At the r2SCAN level, a neutral missing Rh atom (site 1 of 2) in tetragonal Rh₃Ni (#139) (32-atom cell, Rh-rich growth conditions) shows a defect formation enthalpy ΔHf of 2.08 eV.
According to LDA, a neutral missing O atom (site 1 of 2) in orthorhombic MgZnO₂ (#26) (32-atom cell, chemical potentials of the pure elements) (remark: doubtful: it includes the strain energy of another functional's geometry) has a defect formation enthalpy ΔHf of 5.39 eV.
According to r2SCAN+D3(BJ), a neutral Sn self-interstitial in trigonal SnPtS₄ (#164) (36-atom cell, chemical potentials of the pure elements) has a defect formation enthalpy ΔHf of 1.42 eV.
According to MACE-MPA-0 (machine-learned potential), a neutral O self-interstitial in rhombohedral SnSiO₃ (#148) (30-atom cell, chemical potentials of the pure elements) has a defect formation enthalpy ΔHf of -0.89 eV.
According to r2SCAN+SOC, a neutral missing Ti atom in tetragonal TiIr₄Zn₂Ga (#123) (32-atom cell, chemical potentials of the pure elements) (remark: doubtful: it includes the strain energy of another functional's geometry) has a defect formation enthalpy ΔHf of 5.25 eV.
At the LDA level, a neutral Te-on-Cd antisite (site 4 of 4) in monoclinic MgCd₄Se₂Te₃ (#8) (30-atom cell, chemical potentials of the pure elements) (remark: doubtful: it includes the strain energy of another functional's geometry) shows a defect formation enthalpy ΔHf of 2.18 eV.
According to PBEsol, a neutral Fe-on-Hf antisite (next to 12 Fe, 3 Ga and 1 Hf) in monoclinic Hf₃Fe₈Ga (#8) (36-atom cell, chemical potentials of the pure elements) has a defect formation enthalpy ΔHf of 2.00 eV.
According to r2SCAN, a neutral missing S atom (site 1 of 4) in kingstonite (Rh₃S₄) (42-atom cell, S-rich growth conditions) has a defect formation enthalpy ΔHf of 2.66 eV.
At the OFR2 level, a neutral missing Ca atom in orthorhombic CaMo₂O₄ (#63) (42-atom cell, chemical potentials of the pure elements) (remark: doubtful: it includes the strain energy of another functional's geometry) shows a defect formation enthalpy ΔHf of 2.66 eV.
According to PBEsol, a neutral P-on-Sb antisite in tetragonal Ba₂Sc₂Sb₂P (#139) (35-atom cell, chemical potentials of the pure elements) has a defect formation enthalpy ΔHf of 0.32 eV.
At the PBEsol level, a neutral P interstitial in TaNbP2 (Pc) (32-atom cell, from the pure elements) (remark: doubtful) shows a defect formation enthalpy ΔHf of 3.48 eV.
According to r2SCAN+rVV10, a neutral missing Sr atom in rhombohedral SrIrNiZn (#160) (32-atom cell, chemical potentials of the pure elements) has a defect formation enthalpy ΔHf of 3.13 eV.
At the HSE06 level, a neutral missing In atom (12-fold site) in monoclinic Ca₃Zn₈In₃ (#12) (28-atom cell, chemical potentials of the pure elements) (remark: doubtful: it includes the strain energy of another functional's geometry) shows a defect formation enthalpy ΔHf of 1.34 eV.
According to r2SCAN+SOC, a neutral missing Si atom (next to 3 Ge and 1 Si) in monoclinic SnGe₈Si₃ (#8) (24-atom cell, chemical potentials of the pure elements) (remark: doubtful: it includes the strain energy of another functional's geometry) has a defect formation enthalpy ΔHf of 1.78 eV.
According to HSE06, a neutral Co-on-Ni antisite in Zr4CoNi (I422) (24-atom cell, from the pure elements) (remark: doubtful: it includes the strain energy of another functional's geometry) has a defect formation enthalpy ΔHf of 0.77 eV.
According to r2SCAN+D4, a neutral missing B atom (site 3 of 5) in monoclinic Ga₂B₅N₆As (#8) (42-atom cell, chemical potentials of the pure elements) (remark: doubtful: it includes the strain energy of another functional's geometry) has a defect formation enthalpy ΔHf of 2.82 eV.
According to SevenNet-0+D3(BJ) (machine-learned potential), a neutral missing As atom (site 1 of 3) in trigonal Al₆PAs₃Sb₂ (#156) (48-atom cell, chemical potentials of the pure elements) has a defect formation enthalpy ΔHf of 2.63 eV.
According to MACE-MPA-0 (machine-learned potential), a neutral missing Sn atom (site 1 of 3) in trigonal Sn₃Ge₃Se₅Te (#156) (36-atom cell, chemical potentials of the pure elements) has a defect formation enthalpy ΔHf of 0.50 eV.
According to PET-MAD-S 1.6 (machine-learned potential), a neutral Ag-on-Mg antisite (next to 7 Ag, 6 Mg and 1 Sn) in rhombohedral Mg₄Ag₃Sn (#166) (32-atom cell, chemical potentials of the pure elements) has a defect formation enthalpy ΔHf of 0.42 eV.
According to PBEsol, a neutral missing Ni atom (next to 2 Ni, 4 V and 6 Zr) in orthorhombic ZrVNi (#38) (36-atom cell, chemical potentials of the pure elements) has a defect formation enthalpy ΔHf of 3.04 eV.
According to PBEsol, a neutral missing Zn atom (next to 1 Se and 3 Te) in trigonal HgZn₂Se₂Te (#156) (24-atom cell, chemical potentials of the pure elements) has a defect formation enthalpy ΔHf of 2.14 eV.
According to r2SCAN, a neutral C vacancy (next to 6 Ti) in Ti6VMoC4 (R3m) (24-atom cell, from the pure elements) has a defect formation enthalpy ΔHf of 2.87 eV.
At the r2SCAN level, a neutral missing Al atom (15-fold site) in tetragonal Fe₅Al₃B₂ (#127) (40-atom cell, chemical potentials of the pure elements) shows a defect formation enthalpy ΔHf of 2.16 eV.
According to PET-OMAD-S (machine-learned potential), a neutral N vacancy (site 1 of 3) in Sc2C3N6 (C2/m) (33-atom cell, from the pure elements) has a defect formation enthalpy ΔHf of 2.14 eV.